Calculated properties

formula; symmetry; functional; result
MgGaMoO4; Imma; r²SCAN+U; "maximum local spin magnetic moment μ_spin within a sphere 1.68 μB; energy difference E_non-AM − EAM between the most stable non-altermagnetic and altermagnetic orders -4.0 meV per magnetic atom"
Mg6YLa; No. 166; DFT (r2SCAN); DOS at EF 0.47 per eV per atom
scheelite-type ZnCaF4; -; hybrid DFT (HSE06); "computed minimum vertical gap between the valence and conduction bands 7.76 eV; computed band gap in the presence of spin-orbit coupling 7.76 eV"
CuCaTeO5; No. 15; DFT (r2SCAN); total magnetic moment per atom 0.00 μB per atom